Computed values

compound	space group	system	theory	share of Sb p at the top of a free layer's filled states [%]	share of Se s at the top of a free layer's filled states [%]	share of Se p at the top of a free layer's filled states [%]	share of Bi s at the bottom of a free layer's empty states [%]	share of Bi p at the bottom of a free layer's empty states [%]	share of S s at the bottom of a free layer's empty states [%]
BiSbSe2S	P-6m2	orbitals: Bi S Sb Se	r2SCAN+D4	1	0.00	54	1	25	9